Computed values

With harmonic transition-state theory on RPBE//rev-vdW-DF2, we obtain for the reaction Co(CO)3(NO)* → Co(CO)3* + NO* on Co/Si-terminated CoSi(100) precovered with 3.4 CO per nm² (1.17 nm² cell) (remark: the barrier may be too high, as the path starts above the reactants' lowest state; may be too fast, as any rise to the separated fragments isn't counted) a log10 of the reaction probability per collision from the gas (300 °C, if the layer doesn't block it) of -9.2.